formula, theory, remark, result, experiment
Cu(001) deposited on α-silicon nitride-structured Si3N4(10−10), r²SCAN+rVV10 with HSE06 band edges, -, n-SBH 4.14 eV, -
HoRh(111) contact to GeSb2Te4(0001), r²SCAN+rVV10 with HSE06 band edges, this method failed a lab check: a barrier's change between two metals on one substrate; 4f levels left out, n-SBH 0.01 eV; p-SBH 0.11 eV, -
Co2Si/β-Ga2O3(-201) Schottky junction, r²SCAN with HSE06 band edges, this method failed its lab check, n-SBH 0.06 eV; p-SBH 4.13 eV, -
LuPd(100) contact to ZnAs(100), r²SCAN+rVV10 with HSE06 band edges, this method failed a lab check: a barrier's change between two metals on one substrate, n-SBH 0.49 eV; p-SBH 0.42 eV, -
1T-TaS2–ML BiOCl interface, r²SCAN+rVV10 with HSE06 band edges, "this method failed a lab check: a barrier's change between two contacts, against spectra", n-SBH 0.528 eV, -
Y5Ge3/AlGaN2(000-1) Schottky junction, r²SCAN with HSE06 band edges, this method failed its lab check, n-SBH 2.53 eV; p-SBH 1.65 eV, -
tetragonal MoO2(100) contact to PbS(111), r²SCAN+rVV10 with HSE06 band edges, this method failed a lab check: a barrier's change between two metals on one substrate, n-SBH 0.52 eV, -
NbAs(001) contact to Sc2Si2O7(010), r²SCAN+rVV10 with HSE06 band edges, this method failed a lab check: a barrier's change between two metals on one substrate, n-SBH 3.50 eV; p-SBH 2.88 eV, -
Au(001) deposited on α-cristobalite-structured SiO2(111), r²SCAN+rVV10 with HSE06 band edges, -, n-SBH 2.95 eV, "Au on SiO2 (amorphous): Schottky barrier for electrons = 4.1 eV (film, relative to Al barrier taken as 3.2 eV, MOS C-V flatband voltage)"
GaN–a-Sr0.9Mg0.1O interface, r²SCAN with hybrid band edges, a learned potential made the glass; this method failed a lab check: barrier for electrons, electron barrier from GaN into Sr0.9Mg0.1O 1.152 eV, -
Pt(110)–ML BiOCl interface, r²SCAN+rVV10 with HSE06 band edges, "this method failed a lab check: a barrier's change between two contacts, against spectra", n-SBH 0.045 eV, -
monolayer Bi2Te3 on VS2, r²SCAN+rVV10 with HSE06 band edges, "this method failed a lab check: a barrier's change between two contacts, against spectra", n-SBH 0.10 eV; p-SBH 0.338 eV, -
ScAl3(100) contact to PbBr2(001), r²SCAN+rVV10 with HSE06 band edges, this method failed a lab check: a barrier's change between two metals on one substrate, n-SBH 0.38 eV, -
RhTe2–ML BiOCl interface, r²SCAN+rVV10 with HSE06 band edges, "this method failed a lab check: a barrier's change between two contacts, against spectra", n-SBH 0.339 eV, -
TaN on Cd2SeTe(110), r²SCAN with HSE06 band edges, this method failed a lab check: a barrier's change between two contacts on one III–V crystal; this method failed a lab check: a barrier's change between two nitrides or other such compounds on Si or Ge, n-SBH -0.03 eV; p-SBH 1.13 eV, -
ML WS2–a-Si0.6P0.4O2.2 interface, r²SCAN with hybrid band edges, a learned potential made the glass; this method failed its lab check, electron barrier from WS2 into Si0.6P0.4O2.2 2.291 eV, -